| Compound | Space group | Method | Result |
|---|---|---|---|
| monoclinic Sc$_3$Ni$_2$Si$_4$ | C2/m, monoclinic | DFT-r2SCAN | Sc-3d N(E$_F$) per eV per Sc atom 0.53; Ni-3d N(E$_F$) per eV per Ni atom 0.43; Si-3p N(E$_F$) per eV per Si atom 0.18 |
| monoclinic Cu$_3$GeSeS$_3$ | Cm, monoclinic | DFT-r2SCAN | Cu-3d N(E$_F$) per eV per Cu atom 0.67; Ge-4s N(E$_F$) per eV per Ge atom 0.010; Ge-4p N(E$_F$) per eV per Ge atom 0.043; Se-4p N(E$_F$) per eV per Se atom 0.81; S-3p N(E$_F$) per eV per S atom 0.53 |
| rhombohedral Ca$_3$Y$_3$ScSe$_8$ | R-3m, rhombohedral | r2SCAN+rVV10 | Ca-3d N(E$_F$) per eV per Ca atom 0.23; Y-4d N(E$_F$) per eV per Y atom 0.71; Sc-3d N(E$_F$) per eV per Sc atom 0.67; Se-4p N(E$_F$) per eV per Se atom 0.044 |
| tetragonal Au$_7$GeBi$_2$ | P-4m2, tetragonal | DFT-r2SCAN | Au-5d N(E$_F$) per eV per Au atom 0.10; Ge-4s N(E$_F$) per eV per Ge atom 0.067; Ge-4p N(E$_F$) per eV per Ge atom 0.51; Bi-6s N(E$_F$) per eV per Bi atom 0.009; Bi-6p N(E$_F$) per eV per Bi atom 0.71 |
| orthorhombic Tm$_4$Zn$_5$Ge$_6$ | Cmc2$_1$, orthorhombic | DFT-r2SCAN | Tm-5d N(E$_F$) per eV per Tm atom 0.10; Zn-3d N(E$_F$) per eV per Zn atom 0.004; Ge-4s N(E$_F$) per eV per Ge atom 0.007; Ge-4p N(E$_F$) per eV per Ge atom 0.080 |
| orthorhombic Fe$_2$Rh$_3$Pd$_2$ | Cmmm, orthorhombic | DFT-r2SCAN | Fe-3d N(E$_F$) per eV per Fe atom 0.81; Rh-4d N(E$_F$) per eV per Rh atom 1.17; Pd-4d N(E$_F$) per eV per Pd atom 0.34 |
| monoclinic Ag$_4$Au$_3$Ga$_2$ | C2/m, monoclinic | DFT-r2SCAN | Ag-4d N(E$_F$) per eV per Ag atom 0.049; Au-5d N(E$_F$) per eV per Au atom 0.071; Ga-4s N(E$_F$) per eV per Ga atom 0.12; Ga-4p N(E$_F$) per eV per Ga atom 0.42 |
| TiNb₂AuN | P4/mmm, no. 123 | DFT-r2SCAN | Ti-3d N(E$_F$) per eV per Ti atom 0.65; Nb-4d N(E$_F$) per eV per Nb atom 0.76; Au-5d N(E$_F$) per eV per Au atom 0.10; N-2p N(E$_F$) per eV per N atom 0.056 |
| Ba8PdBi5 | I-4 | r2SCAN+rVV10 | Ba-5d N(E$_F$) per eV per Ba atom 0.29; Pd-4d N(E$_F$) per eV per Pd atom 0.11; Bi-6s N(E$_F$) per eV per Bi atom 0.006; Bi-6p N(E$_F$) per eV per Bi atom 1.53 |
| tetragonal BaCu$_4$Si$_2$ | I4/mcm, tetragonal | DFT-r2SCAN | Ba-5d N(E$_F$) per eV per Ba atom 0.47; Cu-3d N(E$_F$) per eV per Cu atom 0.15; Si-3p N(E$_F$) per eV per Si atom 0.59 |
| orthorhombic V$_2$NiPt$_6$ | Fmmm, orthorhombic | DFT-r2SCAN | V-3d N(E$_F$) per eV per V atom 0.88; Ni-3d N(E$_F$) per eV per Ni atom 0.96; Pt-5d N(E$_F$) per eV per Pt atom 0.44 |
| CuIrTeO6 | C2/c | r2SCAN+U | Cu-3d N(E$_F$) per eV per Cu atom 0.11; Ir-5d N(E$_F$) per eV per Ir atom 1.44; Te-5s N(E$_F$) per eV per Te atom 0.016; Te-5p N(E$_F$) per eV per Te atom 0.028; O-2p N(E$_F$) per eV per O atom 0.17 |
| tetragonal ZrNiRh$_2$ | P4/mmm, tetragonal | DFT-r2SCAN | Zr-4d N(E$_F$) per eV per Zr atom 0.42; Ni-3d N(E$_F$) per eV per Ni atom 0.62; Rh-4d N(E$_F$) per eV per Rh atom 0.63 |
| orthorhombic MnGaB | Cmmm, orthorhombic | DFT-r2SCAN | Mn-3d N(E$_F$) per eV per Mn atom 0.49; Ga-4s N(E$_F$) per eV per Ga atom 0.016; Ga-4p N(E$_F$) per eV per Ga atom 0.15; B-2p N(E$_F$) per eV per B atom 0.11 |
| Sr3NiZn3 | C2/m | DFT-r2SCAN | Sr-4d N(E$_F$) per eV per Sr atom 0.77; Ni-3d N(E$_F$) per eV per Ni atom 0.48; Zn-3d N(E$_F$) per eV per Zn atom 0.006 |
| monoclinic La$_4$IrAsSe$_2$ | P2/m, monoclinic | r2SCAN+rVV10 | La-5d N(E$_F$) per eV per La atom 1.13; La-4f N(E$_F$) per eV per La atom 0.096; Ir-5d N(E$_F$) per eV per Ir atom 0.22; As-4s N(E$_F$) per eV per As atom 0.002; As-4p N(E$_F$) per eV per As atom 0.12; Se-4p N(E$_F$) per eV per Se atom 0.074 |
| orthorhombic Pd$_2$PtB | Imm2, orthorhombic | DFT-r2SCAN | Pd-4d N(E$_F$) per eV per Pd atom 0.26; Pt-5d N(E$_F$) per eV per Pt atom 0.35; B-2p N(E$_F$) per eV per B atom 0.20 |
| Y3Mg3RhPdCu | P-6 | DFT-r2SCAN | Y-4d N(E$_F$) per eV per Y atom 1.31; Rh-4d N(E$_F$) per eV per Rh atom 0.32; Pd-4d N(E$_F$) per eV per Pd atom 0.13; Cu-3d N(E$_F$) per eV per Cu atom 0.10 |
| Ag5Se2F2 | C2/m | DFT-r2SCAN | Ag-4d N(E$_F$) per eV per Ag atom 0.21; Se-4p N(E$_F$) per eV per Se atom 0.87; F-2p N(E$_F$) per eV per F atom 0.060 |
| monoclinic Na$_3$Mn$_2$PuS$_6$ | C2/m, monoclinic | DFT-r2SCAN | Mn-3d N(E$_F$) per eV per Mn atom 0.36; Pu-6d N(E$_F$) per eV per Pu atom 0.042; Pu-5f N(E$_F$) per eV per Pu atom 0.33; S-3p N(E$_F$) per eV per S atom 0.28 |
| tetragonal Sc$_2$Ni$_9$Al | P4/mmm, tetragonal | DFT-r2SCAN | Sc-3d N(E$_F$) per eV per Sc atom 0.18; Ni-3d N(E$_F$) per eV per Ni atom 0.75; Al-3p N(E$_F$) per eV per Al atom 0.12 |
| tetragonal MgRu$_4$Sn$_6$ | I-42m, tetragonal | DFT-r2SCAN | Ru-4d N(E$_F$) per eV per Ru atom 0.79; Sn-5s N(E$_F$) per eV per Sn atom 0.035; Sn-5p N(E$_F$) per eV per Sn atom 0.26 |
| hexagonal U$_2$PtAl$_3$ | P6$_3$/mmc, hexagonal | DFT-r2SCAN | U-6d N(E$_F$) per eV per U atom 0.48; U-5f N(E$_F$) per eV per U atom 1.68; Pt-5d N(E$_F$) per eV per Pt atom 0.20; Al-3p N(E$_F$) per eV per Al atom 0.19 |
| CaEuAu2In4 | Amm2 | DFT-r2SCAN | Ca-3d N(E$_F$) per eV per Ca atom 0.29; Eu-5d N(E$_F$) per eV per Eu atom 0.44; Eu-4f N(E$_F$) per eV per Eu atom 0.65; Au-5d N(E$_F$) per eV per Au atom 0.050; In-5s N(E$_F$) per eV per In atom 0.042; In-5p N(E$_F$) per eV per In atom 0.28 |
| cubic LaYAl$_4$ | F-43m, cubic | DFT-r2SCAN | La-5d N(E$_F$) per eV per La atom 1.26; La-4f N(E$_F$) per eV per La atom 0.097; Y-4d N(E$_F$) per eV per Y atom 1.09; Al-3p N(E$_F$) per eV per Al atom 0.51 |
| cubic Sc$_2$NiRh | Fm-3m, cubic | DFT-r2SCAN | Sc-3d N(E$_F$) per eV per Sc atom 0.43; Ni-3d N(E$_F$) per eV per Ni atom 0.57; Rh-4d N(E$_F$) per eV per Rh atom 0.42 |
| orthorhombic Cs$_2$ScTe$_3$ | Cmcm, orthorhombic | r2SCAN+rVV10 | Sc-3d N(E$_F$) per eV per Sc atom 0.12; Te-5s N(E$_F$) per eV per Te atom 0.004; Te-5p N(E$_F$) per eV per Te atom 0.13 |
| orthorhombic TiCu$_2$Ga$_3$ | Cmmm, orthorhombic | DFT-r2SCAN | Ti-3d N(E$_F$) per eV per Ti atom 1.11; Cu-3d N(E$_F$) per eV per Cu atom 0.12; Ga-4s N(E$_F$) per eV per Ga atom 0.034; Ga-4p N(E$_F$) per eV per Ga atom 0.22 |
| cubic Cr$_2$Co$_{21}$B$_6$ | Fm-3m, cubic | DFT-r2SCAN | Cr-3d N(E$_F$) per eV per Cr atom 1.00; Co-3d N(E$_F$) per eV per Co atom 1.03; B-2p N(E$_F$) per eV per B atom 0.19 |
| monoclinic Pt$_2$Ag$_3$ | Pm, monoclinic | DFT-r2SCAN | Pt-5d N(E$_F$) per eV per Pt atom 0.71; Ag-4d N(E$_F$) per eV per Ag atom 0.061 |
| tetragonal VCoPt$_2$ | P4/mmm, tetragonal | DFT-r2SCAN | V-3d N(E$_F$) per eV per V atom 1.16; Co-3d N(E$_F$) per eV per Co atom 0.87; Pt-5d N(E$_F$) per eV per Pt atom 0.26 |
| La2Pt6BSb | Cm | DFT-r2SCAN | La-5d N(E$_F$) per eV per La atom 0.43; La-4f N(E$_F$) per eV per La atom 0.060; Pt-5d N(E$_F$) per eV per Pt atom 0.23; B-2p N(E$_F$) per eV per B atom 0.33; Sb-5s N(E$_F$) per eV per Sb atom 0.032; Sb-5p N(E$_F$) per eV per Sb atom 0.38 |